{"compound": "La4CSe3", "space_group": "P2/c", "system": "(010) surface, 8.4 Å film", "method": "MS-PBEl", "remark": "doubtful: it includes the strain energy of another functional's geometry", "surface energy γ [J/m2]": 0.6}
{"compound": "WNi2", "space_group": "P6/mmm", "method": "BEEF-vdW", "lowest zone-center optical phonon frequency (negative if imaginary) [cm⁻¹]": 88.78}
{"compound": "LiMgH3", "space_group": "R-3", "system": "(11-20) surface, 7.4 Å film", "method": "WC", "EA [eV]": 2.1}
{"compound": "LaF3", "space_group": "P-3c1", "system": "O substituting for F (next to 6 F and 3 La), 1 in 54", "method": "r²SCAN", "calculated widest gap in the density of states around EF [eV]": 4.159, "calculated HOMO-LUMO gap [eV]": 2.087, "observed": "undoped LaF3 (P-3c1): band gap 9.7 eV"}
{"compound": "IrMn3", "space_group": "Pm-3m, no. 221", "system": "(111) facet, 6.2 Å film", "method": "PBEsol+SOC", "remark": "doubtful", "calculated bandgap energy [eV]": 0.0, "observed": "bulk IrMn3 (L12 (AuCu3 type), Pm-3m): band gap 0 eV (metallic, no gap)"}
{"compound": "FeTeSe", "space_group": "P2/m, no. 10", "system": "neutral interstitial He (He(i)), 24-atom cell", "method": "r²SCAN", "max. displacement of host atoms [Å]": 0.108}
{"compound": "TiZr3Si4O16", "space_group": "C2, no. 5", "method": "PBEsol", "remark": "doubtful: it relaxed to a cell whose proportions differ from the given one's by over 8%", "hole effective mass (harmonic mean over directions) [m_e]": 1.488, "energy of mixing ΔE_mix (reference states: ZrSiO4 and TiSiO4, both in space group I41/a) [meV atom⁻¹]": 12.57}
{"compound": "AlFe2W", "space_group": "P4/mmm, no. 123", "method": "SevenNet-0 (machine-learned potential)", "compression modulus [GPa]": 167}
{"compound": "Ti3Cu2Al4", "space_group": "C2/m", "system": "(010) surface, 4.2 Å film", "method": "r²SCAN", "E_vac − EF [eV]": 4.5}
{"compound": "IrB3", "space_group": "P63/mmc, no. 194", "system": "neutral B vacancy (V(B)) (4-fold site), 32-atom cell, Ir-rich", "method": "LDA", "remark": "doubtful: it includes the strain energy of another functional's geometry", "ΔEf [eV]": 0.8}
{"compound": "GaPtLaN", "space_group": "P4/nmm, no. 129", "system": "neutral Ga on the La site (Ga(La)), 32-atom cell", "method": "r²SCAN", "average DOS within approximately ±0.4 eV of the Fermi level [states/eV per atom]": 0.306}
{"compound": "Zn3Mg2Se5", "space_group": "I-4m2, no. 119", "system": "(100) facet, 6.1 Å film", "method": "r²SCAN", "surface energy γ [J/m2]": 0.5}
{"compound": "Ti2NAs", "space_group": "R3m, no. 160", "method": "HSE06", "average DOS within approximately ±0.2 eV of the Fermi level [states/eV per atom]": 0.144}
{"compound": "RhPd2In4", "space_group": "I4/mmm", "method": "LDA", "average DOS within approximately ±0.4 eV of the Fermi level [states/eV per atom]": 0.502}
{"compound": "Pb5S2Se2Te", "space_group": "Cm, no. 8", "system": "Sb on the Pb site (Sb(Pb)) (next to 3 S and 3 Se), 1 in 15", "method": "MACE-MPA-0 (machine-learned potential)", "substitutional energy [eV]": 1.0}
{"compound": "Zn2AlSbO6", "space_group": "R3, no. 146", "method": "SevenNet-l3i5+D3(BJ) (machine-learned potential)", "compression modulus [GPa]": 193}